Relaxed structures from a DFT study of interstitial F near the interface of amorphous HfO2 on amorphous InGaZn4O7

They can include metastable forms and reference structures, such as a clean host or a free molecule. Learned potentials proposed many of the starting structures, and made any amorphous part.

A periodic cell (FGa11Hf40In11O157Zn44, charge +1), relaxed in r2SCAN:
264
Lattice="11 0 0 0 11 0 0 0 26.5684" pbc="T T T"
O 4.398 8.627 0.106
O 2.959 6.481 0.637
O 10.955 7.141 0.563
In 1.505 2.549 0.844
O 6.766 8.989 0.921
O 9.712 9.521 0.897
Zn 7.338 7.133 1.125
Zn 0.137 10.826 1.054
O 6.174 5.575 1.321
Zn 5.896 1.818 1.447
Zn 2.866 8.387 1.42
O 1.879 10 1.354
O 1.304 4.506 1.463
O 5.183 10.997 1.535
In 7.977 10.533 1.597
O 10.864 1.606 2.015
Zn 4.415 6.018 1.967
Zn 3.326 0.071 2.125
Zn 10.156 7.94 2.193
O 7.794 1.466 2.311
O 2.632 1.869 2.47
Zn 5.535 9.155 2.518
O 5.386 3.271 2.587
O 8.894 4.144 2.673
Zn 6.92 4.383 2.701
Ga 9.298 2.38 2.77
O 8.413 7.271 2.794
O 4.224 7.817 2.851
Zn 1.457 5.185 3.221
O 3.44 5.434 3.607
O 7.043 9.967 3.588
Zn 0.98 1.847 3.71
In 3.727 3.227 3.748
O 0.099 6.509 3.651
O 10.259 9.178 3.916
O 3.974 10.576 3.985
In 9.032 5.718 4.128
Zn 5.77 0.242 4.377
O 1.708 3.533 4.434
O 9.949 1.879 4.507
Zn 8.2 8.699 4.472
O 7.083 4.878 4.631
Ga 3.62 7.064 4.58
O 2.18 8.352 4.559
Zn 10.131 10.945 4.717
Ga 0.395 7.951 4.771
O 5.016 2.058 5.031
O 1.266 0.303 5.077
Ga 2.729 10.032 5.155
Zn 6.361 3.356 5.476
O 8.256 7.197 5.682
O 5.042 7.383 5.7
Zn 1.027 4.681 5.918
O 10.032 4.955 5.864
Zn 9.545 3.062 6.1
Zn 6.51 6.135 6.098
O 8.886 10.385 6.1
O 2.356 6.079 6.273
O 5.995 10.839 6.381
Ga 1.173 1.342 6.637
O 0.076 7.92 6.573
O 7.754 2.413 6.734
Zn 5.353 8.979 6.746
Zn 4.66 1.298 6.764
Ga 7.678 0.497 6.928
O 0.44 2.981 6.918
O 5.341 4.489 6.882
O 3.284 9.491 6.868
In 9.45 6.557 7.328
O 2.841 1.125 7.402
Zn 10.184 9.546 7.36
Zn 3.691 5.272 7.458
Zn 1.975 7.631 7.545
O 0.117 0.261 7.702
O 7.612 5.505 7.983
In 6.57 3.63 8.428
O 6.335 8.33 8.356
Ga 2.638 10.436 8.446
O 5.219 1.998 8.509
O 7.699 0.259 8.741
Zn 0.624 3.867 8.712
O 10.656 5.546 8.74
O 9.4 8.366 8.748
O 3.495 6.873 8.836
O 1.464 9.043 8.841
O 2.589 4.118 8.864
Zn 3.299 2.33 9.199
Ga 0.217 0.897 9.439
Zn 4.624 8.332 9.455
Zn 5.739 0.495 9.579
In 6.704 6.428 9.609
O 4.181 10.223 9.572
O 2.022 0.738 9.828
O 10.648 2.571 9.789
In 7.712 9.32 9.778
O 5.325 4.852 10.042
In 10.95 8.903 10.313
Zn 8.211 1.321 10.449
O 7.332 3.093 10.446
In 3.275 5.481 10.421
O 10.096 10.844 10.389
Ga 10.221 5.88 10.467
O 8.379 6.09 10.903
O 6.025 7.942 10.875
O 4.016 2.073 11.054
O 0.491 7.057 11.102
O 6.866 10.922 11.066
Zn 5.521 3.317 11.378
O 8.917 8.844 11.493
In 3.316 10.912 11.489
Zn 10.663 2.591 11.741
Zn 8.341 4.251 11.699
O 10.336 4.513 11.727
O 1.566 9.725 11.899
O 2.221 4.57 12.01
O 3.687 6.812 12.11
Zn 2.057 7.896 12.17
Zn 9.416 10.588 12.248
O 9.021 1.542 12.32
Zn 2.579 2.627 12.282
Zn 8.229 7.392 12.531
Ga 5.145 7.857 12.588
O 4.696 9.658 12.589
O 0.902 1.749 12.918
Zn 6.388 10.673 12.92
Zn 0.58 5.411 12.986
O 5.065 3.939 13.212
O 3.58 0.807 13.424
O 6.523 6.931 13.452
O 8.134 4.045 13.648
Zn 3.386 5.037 13.615
O 6.485 1.52 13.706
Zn 1.067 10.82 13.658
O 1.396 7.051 13.782
Ga 8.21 2.182 13.899
O 9.53 6.726 13.858
O 10.2 9.948 13.891
Zn 6.408 4.982 14.071
O 2.798 3.122 14.25
Zn 10.803 8.123 14.329
O 7.198 9.501 14.267
Hf 4.673 2.099 14.531
O 10.892 4.273 14.561
Zn 4.046 10.136 14.568
O 4.512 8.123 14.736
Hf 1.013 2.628 14.932
O 2.134 9.622 14.854
Hf 9.297 5.322 15.226
O 9.312 1.565 15.263
Hf 2.568 7.648 15.436
Hf 8.765 10.24 15.395
O 3.087 5.68 15.479
Hf 6.526 7.809 15.526
O 0.995 0.786 15.563
O 7.281 5.825 15.669
O 4.73 0.542 15.918
O 5.823 3.511 15.966
O 8.466 8.294 16.145
O 4.395 3.286 16.205
O 0.641 7.828 16.182
F 8.322 3.717 16.257
O 7.498 0.43 16.462
O 10.276 9.912 16.648
O 1.645 3.318 16.763
Hf 1.324 10.243 16.867
O 5.409 6.614 17.038
O 5.886 9.116 16.996
O 9.751 5.944 17.067
Hf 3.149 4.652 17.239
O 2.923 8.793 17.161
Hf 8.694 1.937 17.37
Hf 6.598 4.898 17.533
Hf 10.132 7.941 17.523
Hf 5.804 0.099 17.569
O 1.959 0.685 18.064
O 10.176 3.442 18.168
Hf 4.485 7.995 18.187
O 10.214 0.952 18.268
O 7.362 3.101 18.406
O 4.854 4.379 18.439
O 2.925 6.324 18.372
Hf 0.894 2.281 18.494
O 0.426 9.287 18.683
O 7.722 5.981 18.82
O 7.619 0.558 18.864
O 8.757 8.731 18.92
O 4.745 9.946 18.951
O 2.296 3.854 19.143
O 5.118 1.569 19.152
Hf 9.587 5.112 19.212
O 0.144 6.67 19.174
Hf 9.358 10.625 19.628
O 5.613 7.473 19.842
Hf 4.204 3.288 20.063
Hf 1.784 5.714 20.125
Hf 7.674 7.72 20.298
Hf 7.249 2.12 20.367
Hf 4.408 0.067 20.539
O 0.672 2.034 20.504
O 8.646 3.757 20.544
Hf 1.146 8.934 20.474
O 2.439 10.435 20.625
O 2.7 7.598 20.705
O 9.021 1.225 20.834
O 10.968 4.683 20.765
O 8.995 6.469 20.987
O 5.883 3.521 21.09
O 10.88 10.436 21.071
O 3.391 1.764 21.184
O 3.487 4.948 21.206
O 8.354 9.597 21.277
O 6.224 0.565 21.367
Hf 10.091 2.806 21.583
Hf 4.702 7.46 21.697
Hf 1.626 0.844 21.909
O 4.736 9.527 21.874
O 10.984 8.014 22.045
O 6.727 8.047 22.163
O 1.384 5.929 22.346
Hf 10.177 5.951 22.535
O 5.737 5.946 22.614
O 7.743 2.539 22.687
Hf 6.625 10.095 22.703
O 1.648 3.142 22.88
Hf 9.942 9.914 22.898
O 10.838 1.182 22.977
Hf 6.515 4.127 23.003
O 1.563 9.756 23.022
Hf 2.86 4.594 23.139
O 10.273 3.983 23.241
O 3.593 7.399 23.386
O 8.254 5.521 23.476
Hf 1.558 7.718 23.462
O 4.594 3.513 23.627
O 8.309 10.923 23.568
O 2.439 0.969 23.811
O 8.884 8.285 23.771
Hf 7.118 7.139 24.108
O 5.725 0.638 24.216
Hf 0.477 2.492 24.54
O 10.959 6.759 24.488
O 6.098 8.952 24.496
Hf 7.73 1.539 24.656
O 2.444 5.707 24.812
O 10.765 9.75 24.805
Hf 4.081 1.902 24.87
Zn 9.107 4.185 24.943
O 7.167 3.613 24.994
O 9.517 2.129 25.141
Hf 1.855 10.445 25.058
O 5.615 6.138 25.237
O 2.123 8.421 25.296
O 2.378 2.978 25.529
Hf 3.915 7.163 25.463
Hf 9.859 8.141 25.672
O 3.681 0.067 25.812
O 10.957 4.152 25.755
O 8.186 7.064 25.921
O 0.824 0.937 26.056
Hf 5.568 10.202 26.075
O 7.28 0.41 26.317
Zn 5.907 4.431 26.291
O 5.097 2.638 26.402
Hf 1.095 5.679 26.398

A periodic cell (FGa11Hf40In11O157Zn44, charge +1), relaxed in r2SCAN:
264
Lattice="11 0 0 0 11 0 0 0 26.5684" pbc="T T T"
O 4.385 8.571 0.098
O 10.928 7.084 0.541
O 2.951 6.425 0.628
In 1.506 2.488 0.837
O 6.765 8.924 0.89
O 9.713 9.467 0.867
Zn 0.151 10.759 1.032
Zn 7.338 7.068 1.071
O 6.172 5.516 1.304
Zn 5.902 1.743 1.41
Zn 2.861 8.324 1.416
O 1.86 9.924 1.442
O 1.285 4.449 1.458
O 5.165 10.928 1.505
In 7.972 10.475 1.553
O 10.873 1.546 2.001
Zn 4.421 5.979 1.955
Zn 3.326 0.003 2.144
Zn 10.164 7.902 2.166
O 7.81 1.405 2.269
O 2.643 1.81 2.457
Zn 5.525 9.103 2.478
O 5.404 3.185 2.572
Ga 9.304 2.326 2.738
O 8.893 4.089 2.652
Zn 6.918 4.322 2.677
O 8.421 7.209 2.757
O 4.226 7.761 2.869
Zn 1.489 5.141 3.204
O 3.47 5.367 3.593
O 7.037 9.916 3.568
Zn 0.988 1.783 3.69
In 3.747 3.155 3.736
O 0.116 6.467 3.655
O 10.237 9.132 3.917
O 3.981 10.537 4.012
In 9.046 5.661 4.096
Zn 5.778 0.149 4.424
O 1.721 3.465 4.414
Zn 8.178 8.602 4.37
O 9.94 1.84 4.486
O 7.088 4.837 4.612
Ga 3.608 6.996 4.604
O 2.189 8.322 4.583
Zn 10.1 10.907 4.692
Ga 0.402 7.924 4.763
O 5.046 1.99 5.039
O 1.262 0.253 5.066
Ga 2.737 9.995 5.181
Zn 6.376 3.307 5.454
O 8.272 7.171 5.651
O 5.033 7.337 5.756
Zn 1.007 4.63 5.854
O 10.018 4.907 5.853
Zn 9.533 3.006 6.079
Zn 6.523 6.09 6.076
O 8.902 10.437 6.143
O 2.348 6.029 6.151
O 5.981 10.76 6.447
Ga 1.199 1.304 6.609
O 0.097 7.93 6.584
Zn 4.68 1.286 6.794
O 7.744 2.381 6.759
O 0.431 2.926 6.893
O 5.339 4.411 6.861
Zn 5.29 8.909 6.866
O 3.255 9.468 6.923
Ga 7.649 0.471 6.979
Zn 3.687 5.238 7.346
In 9.454 6.538 7.301
Zn 10.159 9.552 7.344
O 2.858 1.11 7.388
Zn 1.946 7.614 7.509
O 0.24 0.183 7.735
O 7.581 5.543 7.933
In 6.561 3.623 8.424
Ga 2.615 10.48 8.497
O 5.206 1.971 8.563
Zn 0.682 3.873 8.637
O 10.81 5.611 8.641
O 3.44 6.786 8.633
O 6.147 8.333 8.669
O 9.368 8.381 8.733
O 7.642 0.218 8.798
O 2.627 4.09 8.864
O 1.58 8.995 8.973
Zn 3.325 2.321 9.267
Ga 0.244 0.984 9.416
Zn 4.296 8.302 9.51
Zn 5.734 0.444 9.616
In 6.74 6.467 9.618
O 4.142 10.244 9.694
O 2.037 0.809 9.845
O 10.676 2.658 9.768
In 7.751 9.343 9.892
O 5.385 4.908 10.093
In 3.327 5.504 10.33
In 10.947 8.964 10.262
O 10.094 10.95 10.333
O 7.34 3.071 10.37
Ga 10.39 5.886 10.381
Zn 8.18 1.302 10.513
O 8.553 6.051 10.711
O 0.59 7.109 11.096
O 4.006 2.138 11.168
O 6.833 10.895 11.178
O 3.848 7.419 11.305
O 6.683 7.811 11.309
Zn 5.607 3.334 11.448
Zn 8.471 4.257 11.534
O 9.163 8.944 11.483
In 3.362 0.042 11.628
Zn 10.682 2.648 11.728
O 10.534 4.592 11.711
Zn 2.205 8.161 12.007
O 1.557 9.969 12.03
O 2.533 4.835 12.146
Zn 9.57 10.719 12.245
O 9.051 1.598 12.333
Zn 8.353 7.393 12.303
Zn 2.661 2.808 12.451
Ga 5.245 7.918 12.469
Zn 0.804 5.696 12.792
O 4.665 9.621 12.841
O 0.925 1.982 13.004
Zn 6.389 10.672 13.087
O 5.117 3.865 13.276
O 7.961 3.978 13.313
O 3.595 0.835 13.623
O 9.533 6.917 13.687
O 1.609 7.384 13.662
Zn 1.143 0.011 13.812
O 5.747 6.802 13.834
O 6.502 1.487 13.862
Ga 8.217 2.266 13.937
Zn 3.576 4.996 13.888
Zn 10.902 8.294 13.942
O 10.202 10.091 13.932
Zn 6.54 4.995 14.033
O 7.161 9.293 14.302
O 2.799 3.179 14.433
Hf 4.725 2.213 14.701
O 0.387 5.054 14.674
Zn 3.974 10.199 14.809
O 10.209 4.146 14.863
Hf 0.836 2.802 15.005
O 1.995 9.743 15.116
O 9.437 1.85 15.291
Hf 8.78 9.949 15.427
O 3.01 5.852 15.5
Hf 9.579 6.074 15.529
Hf 2.291 7.737 15.621
Hf 6.455 7.689 15.645
O 1.002 0.993 15.652
O 7.472 5.714 15.684
O 4.312 8.39 15.657
O 0.248 7.388 15.978
O 4.846 0.677 16.092
F 7.358 3.148 16.103
O 4.877 3.81 16.061
O 8.575 8.003 16.083
O 7.698 0.293 16.401
O 10.392 9.734 16.597
O 1.607 3.49 16.777
O 5.413 6.511 17.027
Hf 3.259 4.667 17.148
Hf 1.25 10.536 17.075
O 6.212 9.056 17.193
Hf 8.774 1.96 17.296
Hf 6.45 4.724 17.375
O 2.398 8.782 17.471
Hf 5.989 0.053 17.608
O 9.751 6.028 17.583
Hf 10.345 7.999 17.798
Hf 4.381 8.062 17.994
O 10.353 0.921 18.11
O 2.114 0.95 18.138
O 10.1 3.41 18.087
O 2.976 6.328 18.292
Hf 0.907 2.447 18.5
O 7.611 3.344 18.519
O 4.831 4.292 18.494
O 4.596 10.012 18.747
O 7.711 0.681 18.791
O 7.41 5.954 18.816
O 8.737 8.763 18.832
O 0.242 9.636 18.851
O 2.319 3.902 19.145
O 5.245 1.571 19.19
Hf 9.097 4.859 19.252
O 0.516 7.186 19.373
Hf 9.459 10.641 19.628
O 5.463 7.598 19.725
Hf 4.18 3.255 20.08
Hf 1.811 5.746 20.092
Hf 7.564 7.696 20.109
Hf 4.385 0.015 20.454
O 0.744 2.035 20.485
Hf 7.225 2.073 20.45
Hf 1.129 8.861 20.507
O 10.885 4.728 20.559
O 2.437 10.401 20.556
O 9.098 1.294 20.768
O 8.964 6.48 20.785
O 2.721 7.576 20.788
O 8.545 3.753 20.881
O 5.863 3.517 21.078
O 3.423 1.683 21.192
O 3.499 4.962 21.19
O 8.385 9.611 21.215
O 10.902 10.437 21.158
O 6.25 0.445 21.277
Hf 10.216 2.8 21.58
Hf 4.669 7.442 21.639
O 4.709 9.508 21.835
Hf 1.645 0.768 21.877
O 6.731 8.012 22.037
O 10.93 7.993 22.079
O 1.325 5.879 22.287
Hf 10.121 5.945 22.395
O 5.72 5.934 22.593
O 7.499 2.348 22.712
Hf 6.614 10.028 22.655
O 10.85 1.216 22.936
O 1.654 3.154 22.871
Hf 9.877 9.866 22.88
Hf 6.521 4.108 22.965
O 1.652 9.682 22.985
Hf 2.872 4.606 23.112
O 10.282 4.002 23.201
O 8.24 5.512 23.353
O 3.573 7.298 23.363
Hf 1.536 7.652 23.451
O 4.585 3.498 23.619
O 8.27 10.873 23.566
O 8.82 8.254 23.741
O 2.399 0.953 23.793
Hf 7.081 7.087 24.04
O 5.682 0.553 24.2
O 6.041 8.872 24.439
Hf 0.495 2.447 24.528
O 10.923 6.709 24.462
Hf 7.686 1.508 24.641
O 10.767 9.676 24.748
Hf 4.076 1.86 24.834
O 2.406 5.669 24.8
Zn 9.134 4.161 24.898
O 7.214 3.626 24.959
Hf 1.848 10.388 25.004
O 9.505 2.085 25.059
O 5.599 6.085 25.214
O 2.116 8.37 25.282
Hf 3.903 7.112 25.442
O 2.39 2.919 25.547
Hf 9.837 8.069 25.624
O 10.956 4.091 25.744
O 3.652 0.015 25.787
O 8.17 6.976 25.861
O 0.815 0.869 26.033
Hf 5.54 10.145 26.03
O 7.244 0.348 26.295
O 5.156 2.572 26.34
Zn 5.923 4.389 26.254
Hf 1.079 5.625 26.393

A periodic cell (FGa11Hf40In11O157Zn44, charge +2, net moment 1 μB), relaxed in r2SCAN:
264
Lattice="11 0 0 0 11 0 0 0 26.5684" pbc="T T T"
O 4.4 8.634 0.1
O 2.959 6.486 0.64
O 10.952 7.146 0.567
In 1.474 2.56 0.854
O 6.75 8.986 0.94
O 9.702 9.519 0.908
Zn 7.335 7.137 1.135
Zn 0.115 10.834 1.05
O 1.888 10.02 1.247
O 6.169 5.579 1.325
Zn 2.866 8.396 1.42
O 5.19 0.005 1.527
Zn 5.91 1.818 1.453
O 1.293 4.517 1.467
In 7.971 10.525 1.619
O 10.846 1.603 2.02
Zn 4.408 6.024 1.976
Zn 3.32 0.081 2.094
Zn 10.145 7.935 2.201
O 7.778 1.466 2.317
O 2.62 1.867 2.465
Zn 5.519 9.154 2.54
O 5.368 3.28 2.563
O 8.88 4.144 2.675
Zn 6.909 4.386 2.71
Ga 9.283 2.381 2.781
O 8.401 7.271 2.799
O 4.203 7.819 2.853
Zn 1.447 5.19 3.226
O 3.436 5.428 3.606
O 7.032 9.965 3.595
Zn 0.969 1.848 3.714
In 3.713 3.227 3.746
O 0.087 6.513 3.65
O 10.25 9.181 3.915
O 3.964 10.575 3.957
In 9.024 5.721 4.132
Zn 5.757 0.246 4.375
O 1.697 3.535 4.429
O 9.938 1.879 4.513
O 2.169 8.357 4.548
Zn 8.196 8.716 4.504
O 7.068 4.877 4.628
Ga 3.597 7.052 4.601
Zn 10.131 10.946 4.724
Ga 0.387 7.954 4.772
O 5.011 2.066 5.018
O 1.262 0.306 5.072
Ga 2.727 10.034 5.142
Zn 6.361 3.354 5.492
O 8.246 7.191 5.685
O 5.039 7.386 5.692
Zn 1.024 4.685 5.917
O 10.029 4.957 5.864
Zn 9.543 3.064 6.108
Zn 6.501 6.136 6.101
O 8.874 10.369 6.093
O 2.365 6.087 6.253
O 5.986 10.845 6.374
Ga 1.17 1.345 6.633
O 0.073 7.917 6.573
O 7.751 2.41 6.731
Zn 5.349 8.981 6.739
Zn 4.655 1.306 6.759
Ga 7.674 0.493 6.922
O 0.441 2.986 6.916
O 5.34 4.492 6.884
O 3.283 9.494 6.855
In 9.447 6.555 7.332
O 2.838 1.127 7.395
Zn 10.185 9.545 7.361
Zn 3.687 5.272 7.461
Zn 1.97 7.634 7.542
O 0.103 0.269 7.692
O 7.612 5.499 7.983
O 6.336 8.328 8.346
In 6.568 3.629 8.433
Ga 2.64 10.438 8.436
O 5.214 2 8.507
O 7.697 0.257 8.734
Zn 0.623 3.867 8.713
O 10.662 5.548 8.74
O 9.4 8.364 8.747
O 3.486 6.872 8.831
O 1.46 9.051 8.832
O 2.589 4.12 8.864
Zn 3.297 2.33 9.2
Ga 0.216 0.896 9.432
Zn 4.624 8.329 9.438
Zn 5.741 0.49 9.566
In 6.708 6.426 9.608
O 4.181 10.221 9.563
O 2.022 0.739 9.821
O 10.649 2.57 9.79
In 7.714 9.318 9.771
O 5.324 4.853 10.047
In 10.952 8.902 10.309
Zn 8.214 1.317 10.444
O 7.331 3.089 10.446
In 3.273 5.482 10.42
O 10.096 10.842 10.384
Ga 10.227 5.879 10.468
O 8.383 6.088 10.903
O 6.021 7.942 10.864
O 4.013 2.071 11.06
O 0.495 7.058 11.104
O 6.866 10.919 11.058
Zn 5.522 3.314 11.375
O 8.917 8.844 11.49
In 3.314 10.905 11.476
Zn 10.669 2.589 11.74
Zn 8.35 4.245 11.69
O 10.343 4.513 11.729
O 1.567 9.724 11.902
O 2.227 4.569 12.018
O 3.687 6.806 12.117
Zn 2.056 7.894 12.175
Zn 9.423 10.585 12.243
O 9.027 1.539 12.316
Zn 2.577 2.63 12.282
Zn 8.238 7.39 12.526
Ga 5.147 7.856 12.57
O 4.694 9.654 12.59
O 0.907 1.756 12.928
Zn 6.397 10.659 12.907
Zn 0.582 5.408 12.989
O 5.075 3.933 13.222
O 3.57 0.794 13.421
O 6.523 6.938 13.445
O 8.14 4.043 13.644
Zn 3.396 5.043 13.613
O 6.49 1.51 13.696
Zn 1.069 10.819 13.659
O 1.397 7.047 13.788
Ga 8.215 2.179 13.891
O 9.526 6.724 13.863
O 10.201 9.946 13.891
Zn 6.421 4.999 14.036
O 2.812 3.118 14.26
Zn 10.802 8.12 14.329
O 7.192 9.497 14.269
Hf 4.676 2.071 14.504
O 10.897 4.274 14.572
Zn 4.044 10.123 14.565
O 4.508 8.123 14.749
Hf 1.018 2.628 14.939
O 2.131 9.62 14.862
Hf 9.296 5.317 15.225
O 9.314 1.566 15.261
Hf 2.562 7.646 15.441
Hf 8.763 10.237 15.39
O 3.099 5.676 15.485
Hf 6.521 7.811 15.522
O 0.995 0.786 15.568
O 7.265 5.815 15.663
O 4.727 0.548 15.917
O 5.807 3.495 15.983
O 8.459 8.292 16.147
O 4.409 3.279 16.191
O 0.636 7.824 16.187
F 8.314 3.715 16.252
O 7.495 0.433 16.453
O 10.27 9.912 16.648
O 1.655 3.315 16.773
Hf 1.319 10.245 16.871
O 5.88 9.12 16.994
O 9.735 5.942 17.072
O 5.413 6.618 17.05
O 2.915 8.794 17.172
Hf 3.143 4.663 17.251
Hf 8.699 1.933 17.359
Hf 6.604 4.918 17.539
Hf 10.123 7.942 17.52
Hf 5.808 0.099 17.567
O 1.956 0.685 18.074
O 10.178 3.444 18.165
Hf 4.485 8.007 18.189
O 10.214 0.954 18.271
O 7.354 3.096 18.39
O 4.85 4.367 18.427
O 2.916 6.325 18.374
Hf 0.893 2.281 18.504
O 0.408 9.296 18.688
O 7.721 5.98 18.835
O 7.62 0.551 18.855
O 8.752 8.726 18.924
O 4.748 9.95 18.955
O 5.124 1.571 19.159
O 2.294 3.857 19.156
Hf 9.593 5.11 19.213
O 0.143 6.672 19.179
Hf 9.364 10.619 19.627
O 5.615 7.474 19.843
Hf 4.201 3.288 20.066
Hf 1.782 5.718 20.13
Hf 7.244 2.112 20.343
Hf 7.677 7.714 20.303
Hf 4.409 0.067 20.545
O 0.666 2.038 20.519
O 8.636 3.748 20.528
Hf 1.146 8.936 20.469
O 2.441 10.434 20.638
O 2.702 7.605 20.706
O 9.009 1.217 20.832
O 10.964 4.682 20.77
O 8.988 6.459 21.009
O 5.886 3.511 21.093
O 10.884 10.44 21.078
O 3.391 1.765 21.188
O 3.507 4.97 21.199
O 8.359 9.594 21.283
O 6.228 0.567 21.371
Hf 10.07 2.799 21.588
Hf 4.705 7.458 21.693
Hf 1.625 0.844 21.916
O 4.742 9.524 21.878
O 10.99 8.017 22.044
O 6.73 8.044 22.165
O 1.388 5.935 22.345
Hf 10.194 5.953 22.539
O 5.759 5.943 22.613
O 7.78 2.551 22.703
Hf 6.639 10.09 22.693
O 1.69 3.162 22.906
Hf 9.958 9.904 22.905
O 10.842 1.197 22.986
Hf 6.518 4.12 22.99
O 1.548 9.767 23.044
Hf 2.889 4.625 23.137
O 10.296 3.984 23.238
O 3.596 7.372 23.383
O 8.264 5.496 23.515
Hf 1.565 7.728 23.462
O 4.609 3.518 23.632
O 8.321 10.916 23.574
O 2.431 0.972 23.831
O 8.895 8.269 23.766
Hf 7.121 7.14 24.109
O 5.737 0.649 24.218
Hf 0.507 2.502 24.537
O 10.971 6.764 24.492
O 6.112 8.955 24.494
Hf 7.731 1.517 24.66
O 2.452 5.699 24.823
O 10.761 9.752 24.824
Hf 4.074 1.905 24.861
Zn 9.114 4.165 24.923
O 7.161 3.598 25.006
O 9.515 2.162 25.143
Hf 1.855 10.446 25.099
O 5.62 6.138 25.238
O 2.134 8.417 25.294
Hf 3.916 7.161 25.468
O 2.404 2.967 25.563
Hf 9.859 8.141 25.679
O 3.698 0.082 25.812
O 10.974 4.15 25.752
O 8.172 7.083 25.93
O 0.804 0.953 26.054
Hf 5.576 10.202 26.072
O 7.299 0.392 26.32
Zn 5.923 4.452 26.292
O 5.149 2.646 26.397
Hf 1.098 5.687 26.403
